α-Ga₂O₃ (R-3c) with a 6.25% Ce fraction on the Ga sublattice (2.6×10²¹ cm⁻³), periodic dopants in charge state q = 0, undoped lattice parameters from r2SCAN, w/o SOC | DFT (r2SCAN) (remark: not checked against measurements; dopant states pin the Fermi level, so the carrier count is an estimate) | mean energy of the minority-spin Ce f level in the conduction band (above the valence band edge) 6.25 eV | bottom of the minority-spin Ce f level in the conduction band (above the valence band edge) 5.84 eV | top of the minority-spin Ce f level in the conduction band (above the valence band edge) 7.26 eV | filling of the minority-spin Ce f level in the conduction band 0.0 % | share on Ce of the minority-spin Ce f level in the conduction band 88 %